DFT-r2SCAN run on Zr₃FeAl₃Sn₂ (P6̄2m) finished: plasma frequency ω_p = 2.24 eV, rms band velocity at the Fermi level = 2.91 ×10⁵ m/s, ρλ = 31.6 ×10⁻¹⁶ Ω m², minimum plasma energy ħω_p = 1.19 eV, maximum plasma energy ħω_p = 2.62 eV, ρ_0λ along the best axis = 23.7 ×10⁻¹⁶ Ω m²
DFT-r2SCAN run on MgCu₂Au₂ (C2/m) finished: plasma frequency ω_p = 8.02 eV, rms band velocity at the Fermi level = 11.6 ×10⁵ m/s, ρλ = 8.97 ×10⁻¹⁶ Ω m², minimum plasma energy ħω_p = 7.79 eV, maximum plasma energy ħω_p = 8.38 eV, ρ_0λ along the best axis = 8.19 ×10⁻¹⁶ Ω m²
DFT-r2SCAN run on Zr₂Zn₃ (P4/mbm) finished: plasma frequency ω_p = 1.95 eV, rms band velocity at the Fermi level = 2.97 ×10⁵ m/s, ρλ = 42.4 ×10⁻¹⁶ Ω m², minimum plasma energy ħω_p = 1.67 eV, maximum plasma energy ħω_p = 2.42 eV, ρ_0λ along the best axis = 28.8 ×10⁻¹⁶ Ω m²
DFT-r2SCAN run on CaMg₂Ga₄ (C2/c) finished: plasma frequency ω_p = 3.93 eV, rms band velocity at the Fermi level = 6.23 ×10⁵ m/s, ρλ = 21.7 ×10⁻¹⁶ Ω m², minimum plasma energy ħω_p = 3.20 eV, maximum plasma energy ħω_p = 4.65 eV, ρ_0λ along the best axis = 17.1 ×10⁻¹⁶ Ω m²
DFT-r2SCAN run on La8IrGa3 (P63mc) finished: plasma frequency ω_p = 1.22 eV, rms band velocity at the Fermi level = 1.94 ×10⁵ m/s, ρλ = 69.6 ×10⁻¹⁶ Ω m², minimum plasma energy ħω_p = 1.21 eV, maximum plasma energy ħω_p = 1.23 eV, ρ_0λ along the best axis = 64.5 ×10⁻¹⁶ Ω m²
DFT-r2SCAN run on CaMg7 (P-6m2) finished: plasma frequency ω_p = 4.97 eV, rms band velocity at the Fermi level = 7.12 ×10⁵ m/s, ρλ = 14.9 ×10⁻¹⁶ Ω m², minimum plasma energy ħω_p = 4.30 eV, maximum plasma energy ħω_p = 5.27 eV, ρ_0λ along the best axis = 13.6 ×10⁻¹⁶ Ω m²
DFT-r2SCAN run on YScAg₂ (Fm3̄m) finished: plasma frequency ω_p = 4.73 eV, rms band velocity at the Fermi level = 5.43 ×10⁵ m/s, ρλ = 12.3 ×10⁻¹⁶ Ω m²
DFT-r2SCAN run on Ta₂Co₃Ni₂ (C2/m) finished: plasma frequency ω_p = 3.38 eV, rms band velocity at the Fermi level = 2.97 ×10⁵ m/s, ρλ = 14.6 ×10⁻¹⁶ Ω m², minimum plasma energy ħω_p = 2.72 eV, maximum plasma energy ħω_p = 4.07 eV, ρ_0λ along the best axis = 10.7 ×10⁻¹⁶ Ω m²
r2SCAN+rVV10 run on Nb₄Pd₃Se₁₂ (C2/m) finished: plasma frequency ω_p = 1.85 eV, rms band velocity at the Fermi level = 2.92 ×10⁵ m/s, ρλ = 45.1 ×10⁻¹⁶ Ω m², minimum plasma energy ħω_p = 0.55 eV, maximum plasma energy ħω_p = 2.73 eV, ρ_0λ along the best axis = 22.3 ×10⁻¹⁶ Ω m²
DFT-r2SCAN run on ZrTiAl (Cmcm) finished: plasma frequency ω_p = 2.13 eV, rms band velocity at the Fermi level = 2.21 ×10⁵ m/s, ρλ = 25.9 ×10⁻¹⁶ Ω m², minimum plasma energy ħω_p = 1.64 eV, maximum plasma energy ħω_p = 2.40 eV, ρ_0λ along the best axis = 21.0 ×10⁻¹⁶ Ω m²
DFT-r2SCAN run on Zr₄InSnN₂ (P6̄m2) finished: plasma frequency ω_p = 4.21 eV, rms band velocity at the Fermi level = 5.24 ×10⁵ m/s, ρλ = 15.9 ×10⁻¹⁶ Ω m², minimum plasma energy ħω_p = 2.65 eV, maximum plasma energy ħω_p = 4.80 eV, ρ_0λ along the best axis = 12.9 ×10⁻¹⁶ Ω m²
DFT-r2SCAN run on Zr₄Ta₃ (P6/mmm) finished: plasma frequency ω_p = 3.49 eV, rms band velocity at the Fermi level = 2.81 ×10⁵ m/s, ρλ = 12.0 ×10⁻¹⁶ Ω m², minimum plasma energy ħω_p = 3.20 eV, maximum plasma energy ħω_p = 3.63 eV, ρ_0λ along the best axis = 11.6 ×10⁻¹⁶ Ω m²
DFT-r2SCAN run on VW (P2₁/m) finished: plasma frequency ω_p = 6.72 eV, rms band velocity at the Fermi level = 5.25 ×10⁵ m/s, ρλ = 6.54 ×10⁻¹⁶ Ω m², minimum plasma energy ħω_p = 6.26 eV, maximum plasma energy ħω_p = 7.29 eV, ρ_0λ along the best axis = 5.60 ×10⁻¹⁶ Ω m²
DFT-r2SCAN run on V₄Mo₃Pd (P4/mmm) finished: plasma frequency ω_p = 3.60 eV, rms band velocity at the Fermi level = 3.23 ×10⁵ m/s, ρλ = 13.7 ×10⁻¹⁶ Ω m², minimum plasma energy ħω_p = 3.51 eV, maximum plasma energy ħω_p = 3.79 eV, ρ_0λ along the best axis = 11.8 ×10⁻¹⁶ Ω m²
DFT-r2SCAN run on CaLa2Al (P4/mmm) finished: plasma frequency ω_p = 2.06 eV, rms band velocity at the Fermi level = 2.55 ×10⁵ m/s, ρλ = 33.2 ×10⁻¹⁶ Ω m², minimum plasma energy ħω_p = 1.73 eV, maximum plasma energy ħω_p = 2.20 eV, ρ_0λ along the best axis = 30.1 ×10⁻¹⁶ Ω m²
DFT-r2SCAN run on LaRuGe2 (Pnma) finished: plasma frequency ω_p = 2.33 eV, rms band velocity at the Fermi level = 3.05 ×10⁵ m/s, ρλ = 28.7 ×10⁻¹⁶ Ω m², minimum plasma energy ħω_p = 1.52 eV, maximum plasma energy ħω_p = 2.84 eV, ρ_0λ along the best axis = 20.0 ×10⁻¹⁶ Ω m²
DFT-r2SCAN run on TiPdPt4 (Cmmm) finished: plasma frequency ω_p = 4.59 eV, rms band velocity at the Fermi level = 4.15 ×10⁵ m/s, ρλ = 11.0 ×10⁻¹⁶ Ω m², minimum plasma energy ħω_p = 3.57 eV, maximum plasma energy ħω_p = 5.10 eV, ρ_0λ along the best axis = 9.30 ×10⁻¹⁶ Ω m²
DFT-r2SCAN run on AgHf₄S₈ (R3̄m) finished: plasma frequency ω_p = 2.24 eV, rms band velocity at the Fermi level = 3.45 ×10⁵ m/s, ρλ = 35.1 ×10⁻¹⁶ Ω m², minimum plasma energy ħω_p = 0.77 eV, maximum plasma energy ħω_p = 2.69 eV, ρ_0λ along the best axis = 24.6 ×10⁻¹⁶ Ω m²
DFT-r2SCAN run on SrCa2YPt (P4/mmm) finished: plasma frequency ω_p = 2.58 eV, rms band velocity at the Fermi level = 4.06 ×10⁵ m/s, ρλ = 32.1 ×10⁻¹⁶ Ω m², minimum plasma energy ħω_p = 2.32 eV, maximum plasma energy ħω_p = 3.03 eV, ρ_0λ along the best axis = 22.4 ×10⁻¹⁶ Ω m²
DFT-r2SCAN run on Sc₆PtP₂S₃ (C2/m) finished: plasma frequency ω_p = 2.81 eV, rms band velocity at the Fermi level = 3.49 ×10⁵ m/s, ρλ = 23.4 ×10⁻¹⁶ Ω m², minimum plasma energy ħω_p = 2.06 eV, maximum plasma energy ħω_p = 3.32 eV, ρ_0λ along the best axis = 18.4 ×10⁻¹⁶ Ω m²
DFT-r2SCAN run on hexagonal BaVS3 (P63/mmc) finished: plasma frequency ω_p = 1.70 eV, rms band velocity at the Fermi level = 2.44 ×10⁵ m/s, ρλ = 43.5 ×10⁻¹⁶ Ω m², minimum plasma energy ħω_p = 0.93 eV, maximum plasma energy ħω_p = 2.64 eV, ρ_0λ along the best axis = 18.5 ×10⁻¹⁶ Ω m²
DFT-r2SCAN run on Sc₆CO₂N₃ (C2/m) finished: plasma frequency ω_p = 3.85 eV, rms band velocity at the Fermi level = 6.83 ×10⁵ m/s, ρλ = 22.9 ×10⁻¹⁶ Ω m², minimum plasma energy ħω_p = 3.73 eV, maximum plasma energy ħω_p = 4.06 eV, ρ_0λ along the best axis = 20.5 ×10⁻¹⁶ Ω m²
DFT-r2SCAN run on ZrMnAu4 (P4/mmm) finished: plasma frequency ω_p = 4.33 eV, rms band velocity at the Fermi level = 5.77 ×10⁵ m/s, ρλ = 16.3 ×10⁻¹⁶ Ω m², minimum plasma energy ħω_p = 4.20 eV, maximum plasma energy ħω_p = 4.40 eV, ρ_0λ along the best axis = 15.5 ×10⁻¹⁶ Ω m²
DFT-r2SCAN run on La₂CrC₂ (P4₂/mnm) finished: plasma frequency ω_p = 1.54 eV, rms band velocity at the Fermi level = 2.51 ×10⁵ m/s, ρλ = 60.6 ×10⁻¹⁶ Ω m², minimum plasma energy ħω_p = 0.85 eV, maximum plasma energy ħω_p = 1.79 eV, ρ_0λ along the best axis = 47.0 ×10⁻¹⁶ Ω m²